[r2SCAN+rVV10] Cs5S3 (space group I4/m): enthalpy of formation = -1.24 eV/atom
[r2SCAN] LiSiSe₂ (space group P1̄): enthalpy of formation = -0.86 eV/atom